DFT results

Q: What does r2SCAN give for Y2SiO4S [Pbcm]?
A: The incompressibility is 98 GPa.

Task: estimate the r2SCAN result for NbRuBe [Pmma].
Answer: incompressibility 232 GPa

Q: What does r2SCAN+U give for NiTi2O5 [Cmcm]?
A: The incompressibility is 185 GPa.

Task: estimate the r2SCAN+U result for Bi4FeAl3O12 [R3c].
Answer: incompressibility 125 GPa

Task: estimate the r2SCAN result for lithium borocarbide [Cmce].
Answer: incompressibility 127 GPa

Q: What does r2SCAN give for Sc2W5B7 [Cmcm]?
A: The incompressibility is 289 GPa.

Q: What does r2SCAN give for K2BeSiH6 [P3m1]?
A: The incompressibility is 11 GPa.

Task: estimate the r2SCAN result for Nb2Al2GeSi [Pmma].
Answer: incompressibility 148 GPa